Calculated properties

Crystal; Symmetry; Case; Method; Remark; Result
La4CoPd; P2/m; -; DFT (PBEsol); -; calculated energy gap 0.00 eV
CdZn5SSe5; P3m1; Ga-on-Zn substitution (site 1 of 5), 1 in 15; HSE06 hybrid DFT; doubtful; "total magnetic moment per cell 0.500 μB; maximum site-projected spin moment 0.154 μB"